DFT results

(110)-oriented WGeSi surface (#107), 11.5 Å thick film | rSCAN | density of states within about 0.2 eV of the Fermi level: 0.554 states/eV per atom
Hf₂TaNbN₄ (#156), neutral Vac(Hf) defect (site 2 of 2), cell size N_atoms = 32 | r²SCAN | density of states within about 0.4 eV of the Fermi level: 0.283 states/eV per atom
SiGeO₄ (#1), neutral Vac(O) defect (site 2 of 8), cell size N_atoms = 24 | PBEsol (remark: doubtful) | largest shift of a host atom: 0.577 Å
(112̄0)-oriented GeC surface (#166), 6.5 Å thick film | CHGNet 0.3.0 (machine-learned potential) | surface energy: 0.4 J/m²